Calculated properties

TS4 of Al-P bond breaking in Al(OH)2(H2O)-PH2 (AlP cluster model) by H3PO4 in water, 3 further explicit waters, etchant at 1 mol/L, a path on which the metal first binds the new group; at this point: Al-P breaks
functional: B3LYP-D4/C-PCM
Al–P distance to the leaving group: 2.983 Å
modulus of the imaginary frequency ω_i: 59 cm-1

first reaction intermediate formed when H3PO4 breaks the Al-P bond of Al(OH)2(H2O)-PH2 (a model cluster for AlP) in water, 3 further explicit waters, etchant at 1 mol/L, a path on which the metal first binds the new group; at this point: with the bond whole and a new group other than water on the metal
functional: B3LYP-D4/C-PCM
Al–P distance to the leaving group: 2.369 Å

OH⁻ cleavage TS of the Al-P bond of the AlP cluster model AlCl2(H2O)-PH2 in aqueous solution, 3 further explicit waters, etchant at 1 mol/L, hydrolysis; at this point: Al-P breaks and H transfer
functional: B3LYP-D4/C-PCM
Al–P distance to the leaving group: 3.099 Å
modulus of the imaginary frequency ω_i: 165 cm-1

TS2 of Al-P bond cleavage in the AlP model cluster AlCl2(H2O)-PH2 under aqueous acid hydrolysis with H3O⁺, 3 further explicit waters, etchant at 1 mol/L, hydrolysis; at this point: Al-P breaks
functional: B3LYP-D4/C-PCM
remark: the vibrations don't confirm a saddle
Al–P distance to the leaving group: 3.180 Å
modulus of the imaginary frequency ω_i: 26 cm-1